DFT results

With DD-PBE0 on HSE06 geometries, we obtain for Ag on Zn's site next to interstitial Li in wurtzite ZnO (P63mc) (charge +1, spin 1/2, about Cs symmetry, nucleus: Zn with 4 O at 1.94 to 2.03 Å, 2.79 Å from the atom with the most spin) (remark: the isotropic part lacks core polarization) a ⁶⁷Zn isotropic hyperfine interaction A_iso of -10.3 MHz and a Zn-67 anisotropic HFCC A_dip (A∥ = A_iso + 2A_dip) of -1.27 MHz.

Calculations on Ge on Ga's site next to Zn on Ga's site in beta-Ga2O3 (C2/m) (charge +1, spin 1/2, on the Ga site with 4 O at a mean 1.84 Å and the Ga site with 4 O at a mean 1.84 Å, about C1 symmetry, nucleus: Zn with 4 O at 1.87 to 2.01 Å, part of the defect, 2.01 Å from the atom with the most spin) with r2SCAN on HSE06 geometries (remark: the isotropic part lacks core polarization) yield a ⁶⁷Zn isotropic hyperfine interaction A_iso of -13.8 MHz and a Zn-67 anisotropic HFCC A_dip (A∥ = A_iso + 2A_dip) of -2.17 MHz.

With r2SCAN on HSE06 geometries, we obtain for the point defect Zn_{Al} in AlN (charge +1, spin 1, about Cs symmetry, nucleus: Zn with 4 N at 1.92 to 2.15 Å, part of the defect, 2.12 Å from the atom with the most spin) (remark: the isotropic part lacks core polarization) a ⁶⁷Zn isotropic hyperfine interaction A_iso of -50.9 MHz and a Zn-67 anisotropic HFCC A_dip (A∥ = A_iso + 2A_dip) of -1.67 MHz.

Calculations on the Ge_{Al}–Zn_{Al} center in corundum (Al2O3) (charge +1, spin 1/2, about C1 symmetry, nucleus: Zn with 6 O at 1.92 to 2.18 Å, part of the defect, 2.08 Å from the atom with the most spin) with r2SCAN on HSE06 geometries (remark: the isotropic part lacks core polarization) yield a ⁶⁷Zn isotropic hyperfine interaction A_iso of -50.1 MHz and a Zn-67 anisotropic HFCC A_dip (A∥ = A_iso + 2A_dip) of -18.5 MHz.

With HSE06, we obtain for Nb on Sn's site next to Zn on Sn's site in rutile SnO2 (P42/mnm) (charge +1, spin 1, about C1 symmetry, nucleus: Zn with 4 O at 1.93 to 2.22 Å, part of the defect, 2.32 Å from the atom with the most spin) (remark: the isotropic part lacks core polarization) a ⁶⁷Zn isotropic hyperfine interaction A_iso of -6.88 MHz and a Zn-67 anisotropic HFCC A_dip (A∥ = A_iso + 2A_dip) of 0.36 MHz.